First-principles data

We ran DFT-PBE on Mo₂Pt₂Cu (I4mm) (on the lattice of Mo2Ag2Cu) and found that its mean distance to the nearest neighbour is 2.696 Å and its mean distance from the Pt site to its 12 nearest neighbours is 2.816 Å.
When Pb2YNbO6 (Fm-3m) (on the lattice of Ba2YNbO6) is calculated with DFT-PBEsol, the mean distance to the nearest neighbour is 2.211 Å and the mean distance from the Pb site to its 12 nearest neighbours is 2.980 Å.
We ran DFT-r2SCAN on ordered Zr₀.₂₅Ti₀.₇₅O₂ (P4̄m2) (-3.6% biaxial strain in the (110) plane, other dimensions held) and found that its mean distance to the nearest neighbour is 1.924 Å, its shortest distance from Ti to its first shell of neighbours is 1.911 Å and its longest distance from Ti to its first shell of neighbours is 1.950 Å.
We ran DFT-PBE on SrLuAl₄Ge₄ (P2/m) (+2.4% biaxial strain in the (001) plane, other dimensions held) and found that its mean distance to the nearest neighbour is 2.682 Å, its shortest distance from Al to its first shell of neighbours is 2.560 Å and its longest distance from Al to its first shell of neighbours is 2.651 Å.
We ran DFT-PBEsol on a 2D sheet of ordered In₀.₅Ga₀.₅S and found that its mean distance to the nearest neighbour is 2.428 Å, its height between the outermost atoms is 4.915 Å, its lattice constant a is 3.697 Å and its mean distance from the S site to its 3 nearest neighbours is 2.428 Å.
We ran DFT-PBEsol on a 2D sheet of GaS (-1.5% uniaxial strain in its plane, at right angles to a shortest lattice vector) (remark: doubtful) and found that its mean distance to the nearest neighbour is 2.315 Å and its shortest distance from Ga to its first shell of neighbours is 2.315 Å.
We ran DFT-PBEsol on Ga2InN3 (P-3m1) (on the lattice of Sc2InN3) and found that its mean distance to the nearest neighbour is 2.242 Å and its mean distance from the Ga site to its 6 nearest neighbours is 2.225 Å.
When ordered ZnS₀.₅Se₀.₅ (P4̄m2) (-2.4% biaxial strain in the (001) plane, other dimensions held) is calculated with DFT-PBEsol, the mean distance to the nearest neighbour is 2.322 Å, the shortest distance from Se to its first shell of neighbours is 2.388 Å and the longest distance from Se to its first shell of neighbours is 2.388 Å.
We ran PBE+D3(BJ) on TaSnSe₄ (P3̄m1) (+3% biaxial strain in the (0001) plane, other dimensions held) and found that its mean distance to the nearest neighbour is 2.684 Å, its shortest distance from Se to its first shell of neighbours is 2.657 Å and its longest distance from Se to its first shell of neighbours is 2.711 Å.
When AlInGa₆Sb₈ (F4̄3m) (+3% biaxial strain in the (110) plane, other dimensions held) is calculated with DFT-r2SCAN, the mean distance to the nearest neighbour is 2.712 Å, the shortest distance from In to its first shell of neighbours is 2.816 Å and the longest distance from In to its first shell of neighbours is 2.834 Å.
We ran DFT-r2SCAN on Nb₃MoO₆ (R3) (+1% biaxial strain in the (0001) plane, other dimensions held) and found that its mean distance to the nearest neighbour is 2.104 Å, its shortest distance from O to its first shell of neighbours is 2.097 Å and its longest distance from O to its first shell of neighbours is 2.174 Å.
We ran DFT-PBEsol on LaTaO₄ (I4̄m2) (+1% uniaxial strain along [110], other dimensions held) and found that its mean distance to the nearest neighbour is 2.040 Å, its shortest distance from O to its first shell of neighbours is 1.973 Å and its longest distance from O to its first shell of neighbours is 2.033 Å.
When a 2D sheet of TiSeTe is calculated with DFT-r2SCAN, the mean distance to the nearest neighbour is 2.624 Å, the height between the outermost atoms is 3.205 Å, the lattice constant a is 3.680 Å and the mean distance from the Ti site to its 6 nearest neighbours is 2.667 Å.
We ran DFT-PBE on AlTaO₄ (C2/m) (+1.5% biaxial strain in the (001) plane, other dimensions held) and found that its mean distance to the nearest neighbour is 1.899 Å, its shortest distance from O to its first shell of neighbours is 1.827 Å and its longest distance from O to its first shell of neighbours is 2.179 Å.
We ran DFT-PBE on TiSiO4 (P-6m2) (+1% uniaxial strain along [11-20], other dimensions held) and found that its mean distance to the nearest neighbour is 1.679 Å, its shortest distance from O to its first shell of neighbours is 1.623 Å and its longest distance from O to its first shell of neighbours is 1.820 Å.
When a 2D sheet of TaSe₂ is calculated with DFT-PBEsol, the mean distance to the nearest neighbour is 2.585 Å, the height between the outermost atoms is 3.314 Å, the lattice constant a is 3.437 Å and the mean distance from the Ta site to its 6 nearest neighbours is 2.585 Å.
When Ga₄TeSeS₂ (P3m1) (+1.6% biaxial strain in the (0001) plane, other dimensions held) is calculated with PBE+D3(BJ), the mean distance to the nearest neighbour is 2.465 Å, the shortest distance from S to its first shell of neighbours is 2.423 Å and the longest distance from S to its first shell of neighbours is 2.424 Å.
We ran DFT-PBEsol on CaGaN (P4/nmm) (+1.6% biaxial strain in the (001) plane, other dimensions held) and found that its mean distance to the nearest neighbour is 2.025 Å, its shortest distance from N to its first shell of neighbours is 1.846 Å and its longest distance from N to its first shell of neighbours is 1.846 Å.
When ordered In₀.₂₅Ga₀.₇₅S (P3m1) (on the lattice of InGa3Se4) is calculated with PBE+D3(BJ), the mean distance to the nearest neighbour is 2.454 Å and the mean distance from the S site to its 3 nearest neighbours is 2.454 Å.
When Ti₂TaAlC₂ (P6₃/mmc) (-3.6% biaxial strain in the (0001) plane, other dimensions held) is calculated with DFT-PBEsol, the mean distance to the nearest neighbour is 2.186 Å, the shortest distance from C to its first shell of neighbours is 2.037 Å and the longest distance from C to its first shell of neighbours is 2.188 Å.
When MgCdZn₂O₄ (Cm) (+2% biaxial strain in the (001) plane, other dimensions held) is calculated with DFT-PBE, the mean distance to the nearest neighbour is 2.046 Å, the shortest distance from Cd to its first shell of neighbours is 2.194 Å and the longest distance from Cd to its first shell of neighbours is 2.230 Å.
We ran DFT-PBE on YGa₂InN₄ (Pmm2) (on the lattice of YSc2InN4) and found that its mean distance to the nearest neighbour is 2.250 Å and its mean distance from the Ga site to its 6 nearest neighbours is 2.271 Å.
When ScBN₂ (Aem2) (on the lattice of AlBN2) is calculated with r²SCAN+rVV10, the mean distance to the nearest neighbour is 1.519 Å and the mean distance from the Sc site to its 3 nearest neighbours is 2.041 Å.
When ordered Ga₀.₅Al₀.₅P (Cm) (on the lattice of InAlP2) is calculated with DFT-PBEsol, the mean distance to the nearest neighbour is 2.450 Å and the mean distance from the Ga site to its 4 nearest neighbours is 2.455 Å.
When ZnCdW₂O₆ (R32) (-4.5% biaxial strain in the (0001) plane, other dimensions held) is calculated with DFT-PBEsol, the mean distance to the nearest neighbour is 1.944 Å, the shortest distance from Zn to its first shell of neighbours is 1.926 Å and the longest distance from Zn to its first shell of neighbours is 1.926 Å.
When ZrNb₂CN₂ (I4/mmm) (+3% biaxial strain in the (110) plane, other dimensions held) is calculated with DFT-PBEsol, the mean distance to the nearest neighbour is 2.214 Å, the shortest distance from N to its first shell of neighbours is 2.247 Å and the longest distance from N to its first shell of neighbours is 2.341 Å.
When Ti₂Ga₆C (Fm3̄m) is calculated with DFT-PBEsol (remark: doubtful), the mean distance to the nearest neighbour is 2.285 Å.
We ran DFT-PBE on RuCoIr2Si8 (P2/m) (+3% uniaxial strain along [010], other dimensions held) and found that its mean distance to the nearest neighbour is 2.394 Å, its shortest distance from Ru to its first shell of neighbours is 2.438 Å and its longest distance from Ru to its first shell of neighbours is 2.515 Å.
When Nb₅C₆ (P6₃/mcm) (on the lattice of Nb5N6) is calculated with DFT-PBE, the mean distance to the nearest neighbour is 2.159 Å and the mean distance from the C site to its 5 nearest neighbours is 2.168 Å.
When ordered Sn₀.₂Si₀.₈C (Cm) (+1% uniaxial strain along [010], other dimensions held) is calculated with DFT-PBEsol, the mean distance to the nearest neighbour is 1.908 Å, the shortest distance from C to its first shell of neighbours is 1.858 Å and the longest distance from C to its first shell of neighbours is 2.157 Å.
We ran DFT-PBEsol on WTiO₄ (Cmmm) (+2.4% uniaxial strain along [010], other dimensions held) and found that its mean distance to the nearest neighbour is 1.985 Å, its shortest distance from W to its first shell of neighbours is 1.960 Å and its longest distance from W to its first shell of neighbours is 2.034 Å.
When GeSi2O6 (C222) (+3% biaxial strain in the (010) plane, other dimensions held) is calculated with DFT-PBEsol, the mean distance to the nearest neighbour is 1.653 Å, the shortest distance from Si to its first shell of neighbours is 1.639 Å and the longest distance from Si to its first shell of neighbours is 1.644 Å.